DFT results

Ag4CuZn5 (space group P4/mmm), (110) surface, 8.3 Å film | PET-MAD-S 1.6 (machine-learned potential) | E$_{surf}$: 1.0 J/m2
MnAuAg (space group I4mm), (110) surface, 4.7 Å film | DFT-r2SCAN | E$_{surf}$: 1.0 J/m2
AgGaSTe (space group Cc), (010) surface, 4.2 Å film | r2SCAN+SOC (remark: doubtful: it includes the strain energy of another functional's geometry) | E$_{surf}$: 0.3 J/m2
Y$_3$CuAl$_5$ (space group P-62m), (10-10)-oriented surface, slab thickness = 12.0 Å | DFT-r2SCAN | E$_{surf}$: 1.4 J/m2
Ti3Pt5 (space group P4/mmm), (110) surface, 9.3 Å film | MEAM (force field) | E$_{surf}$: 2.2 J/m2
BaMgGa$_3$ (space group I-4m2), (100)-oriented surface, slab thickness = 11.3 Å | HISS (remark: doubtful: it includes the strain energy of another functional's geometry) | E$_{surf}$: 0.8 J/m2
ZnInNO (space group Pca2$_1$), (100)-oriented surface, slab thickness = 14.7 Å | DFT-PBEsol | E$_{surf}$: 1.2 J/m2
Pb$_2$FeBiO$_6$ (space group C2/m), (010)-oriented surface, slab thickness = 5.7 Å | DFT-HSE06 (remark: not the ground state; doubtful: it includes the strain energy of another functional's geometry) | E$_{surf}$: 0.3 J/m2